NbWIr2O8 (Pm) by DFT (PBEsol) → ⟨d⟩ from the Ir site to its 6 NNs 1.995 Å
Ir2NbMoO8 (Pm) by DFT (PBE) → ⟨d⟩ from the Ir site to its 6 NNs 2.024 Å
Ir1 Pd2 Pt1 Si4 (No. 6) by DFT (PBE) → ⟨d⟩ from the Ir site to its 6 NNs 2.471 Å
Ir1 Ni3 Si4 (No. 6) by DFT (PBE) → ⟨d⟩ from the Ir site to its 6 NNs 2.434 Å